DFT results

Formula	System	Method	Remark	ΔG‡ at 25 °C (maximum rise in G from the reactants or any prior minimum) [kJ mol⁻¹]	log10(k_Eyring/s⁻¹) per bond at 25 °C with 1 mol/L etchant
Si-Ge bond oxidation by CH3CO3H(aq) (SiGe under native oxide, cluster model Si(OSiH₃)₂(GeH₃)-GeH₃)	multistep oxidation in 1 M etchant with 3 extra explicit solvent waters	ωB97M-V/C-PCM//B3LYP-D4	this method missed its lab check; ωB97M-V's barriers for Ge and SiGe are far above those from measured etch rates	95.6	-4.0